Within HSE06 with spin-orbit coupling, lead bismuth oxybromide in I4mm, #107 is found to have a ΔE_valley (VBM, HSE06) of 53 meV and a difference between the minimum direct gap and the fundamental gap (HSE06+SOC) of 0.30 eV.
Ga₂Te₁₁(NH₂)₂ in P1, #1 was studied in HSE06 with spin-orbit coupling, where its ΔE_valley (VBM, HSE06) equals 162 meV and its difference between the minimum direct gap and the fundamental gap (HSE06+SOC) equals 0.20 eV.
Within HSE06 with spin-orbit coupling, Pb₂CdTeO₆ in R3̄, #148 is found to have a ΔE_valley (VBM, HSE06) of 0.000 meV.
Within HSE06 with spin-orbit coupling, RbZn₂AsTe in P4/mmm, #123 is found to have a ΔE_valley (VBM, HSE06) of 0.000 meV.
Within HSE06 with spin-orbit coupling, HIO3 in P212121 is found to have a ΔE_valley (VBM, HSE06) of 46 meV.
LiBi3O4I2 in Amm2 was studied in HSE06 with spin-orbit coupling, where its ΔE_valley (VBM, HSE06) equals 9 meV and its difference between the minimum direct gap and the fundamental gap (HSE06+SOC) equals 0.28 eV.
SnBrF in Aem2, #39 was studied in HSE06 with spin-orbit coupling, where its ΔE_valley (VBM, HSE06) equals 82 meV and its difference between the minimum direct gap and the fundamental gap (HSE06+SOC) equals 0.28 eV.
Within HSE06 with spin-orbit coupling, Sb2Te2Se in R3m is found to have a ΔE_valley (VBM, HSE06) of 0.000 meV and a difference between the minimum direct gap and the fundamental gap (HSE06+SOC) of 0.14 eV.